Calculated properties

r²SCAN molecular dynamics run on bare Si(100), with buckled dimers (p(2×2)), one impact of a neutral 50 eV Ar atom, incident at 55° from the normal, on a line that passes 0.80 Å from Si at the top and 1.31 Å from Si 1.4 Å below the top, slab at 0 K, depths below the host's highest atom, negative above it (remark: one trajectory, not a mean) finished: E_kin,slab(t = 490.4 fs) = 4.42 eV
r²SCAN molecular dynamics run on rearranged a-Si3N4 slab with NH2 and NH species, one impact of a neutral 25 eV He atom, incident along the normal, aimed at a point 0.1 Å from the highest Si atom, on a line that passes 0.60 Å from H 0.7 Å above the top and 0.66 Å from N at the top, slab at 0 K, depths below the host's highest atom, negative above it (remark: one trajectory, not a mean; a learned potential made the glass) finished: E_kin,slab(t = 95.1 fs) = 3.81 eV, E_kin,slab(t = 256.8 fs) = 4.15 eV